Computed values

| Formula | Symmetry | Case | experiment | Method | Remark | Result |
|---|---|---|---|---|---|---|
| In2ScZr9 | P4/mmm | point defect Pb_In, 1/4 substitution | - | MS-B86bl | doubtful: it includes the strain energy of another functional's geometry | substitution energy E_sub 0.20 eV |
| CoW (10-10) | R-3m | film thickness 5.4 Å | - | r2SCAN | - | ⟨d_NN⟩ 2.547 Å; height difference between the highest and lowest nuclei in the film 4.327 Å; shortest interatomic distance 2.519 Å |
| Ca2MgPd2 | Immm | - | - | r2SCAN | - | D(E) averaged from about 0.2 eV below to about 0.2 eV above E_F 0.405 states/eV per atom |
| Au2Nb5 | I4/mmm | - | - | r2SCAN | - | lattice parameter a 3.374 Å; c-axis length 21.96 Å |
| Cr7Mo6 | R-3m | - | - | SevenNet-0 (machine-learned potential) | - | formation energy -0.04 eV atom⁻¹ |
| HgZnTe2 | I-42d | (110) surface, 13.4 Å film | - | LDA | - | conduction band minimum below the vacuum level 4.27 eV |
| Ag3AuIn2Ni6 | P3m1 | - | - | LDA | - | D(E) averaged from about 0.4 eV below to about 0.4 eV above E_F 1.089 states/eV per atom |
| BGaN2 (11-20) | P3m1 | film thickness 5.7 Å | - | r2SCAN | - | VBM depth below vacuum 5.35 eV |
| Cr2NbPd9 | P4/mmm | point defect Pd_Nb[0], supercell size: 48 atoms | - | PBEsol | - | D(E) averaged from about 0.4 eV below to about 0.4 eV above E_F 1.001 states/eV per atom; electron spin polarization in an energy window around E_F 45.41 %; net spin magnetic moment per cell 22.17 Bohr magnetons; maximum spin magnetic moment on a single atom 2.978 Bohr magnetons |
| DyY2PdIn5 | Amm2 | - | - | PBEsol | - | average distance between Dy and its 11 nearest neighbours 3.301 Å |
| N3Sc2Ti2 | P-1 | point defect P_N (next to 3 Sc and 3 Ti), 1/15 substitution | - | GAM | - | D(E) averaged from about 0.4 eV below to about 0.4 eV above E_F 0.412 states/eV per atom |
| alpha-O2Pb (0 1 0) | - | film thickness 8.9 Å | - | HSE12s | - | VBM depth below vacuum 8.79 eV |
| Fe5Si3 | P63/mcm | point defect Co_Si, 1/12 substitution | - | HSE06 | doubtful: the cells may differ in a second way, such as a distortion that only some of them made, so their differences needn't come from the stated change | substitution energy E_sub -0.08 eV |
| O2Te | Pmc21 | - | O2Te (phase not stated): refractive index = 2.35 (visible) | RS-DDH | - | absorption edge at α = 10 μm⁻¹ 5.171 eV; optical reflectivity at a wavelength of 589 nm 13.14 %; n at 589 nm 2.137; k (589 nm) 0.000; n at 193 nm 2.807; k (193 nm) 1.298 |
| FeNi5 (1 1 0) | P4/mmm | film thickness 10.4 Å | - | HSEsol | - | calculated band gap E_g 0.00 eV |
| ScSe4Te | C2/m | - | - | r²SCAN+rVV10 | doubtful: it includes the strain energy of another functional's geometry | formation energy -0.72 eV atom⁻¹ |